adatom-reconstructed clean Si(111)-2×2, neutral Al atom on Si's site, 1.54 nm² cell
functional: rev-vdW-DF2//r2SCAN+rVV10
remark: r2SCAN+rVV10 missed its lab check; the reference has a trapped carrier, so it depends on that one's depth
segregation energy from the sixth atomic layer to an adatom's place (negative if favourable): -1.13 eV
segregation energy from the sixth atomic layer to the top atomic layer (a site that bears an adatom) (negative if favourable): -0.70 eV
segregation energy from the sixth atomic layer to the top atomic layer (a threefold site) (negative if favourable): -0.53 eV
segregation energy, 6th atomic layer → 2nd atomic layer (negative = favourable): -0.45 eV
E(layer 3) − E(layer 6): -0.31 eV